First-principles data

the H2NSO3⁻ anion in water (singlet; ligand, in any protonation state: sulfamate) was studied in ωB97M-V/SMD//B3LYP-D4 with 12 explicit outer waters, where its mean total intrinsic atomic orbital (IAO) charge of the outer-shell waters equals -0.25 e. Ir(OH)6³⁻ (aq) (octahedral structure, 2S + 1 = 1) was studied in ωB97M-V/SMD//B3LYP-D4 with 12 explicit outer waters, where its mean total intrinsic atomic orbital (IAO) charge of the outer-shell waters equals -1.24 e.